Calculated properties

Compound & Space group & Functional & Calculated band gap [eV] \\
\hline
TaMoN2 & P2 & HSE06 & 0.00 \\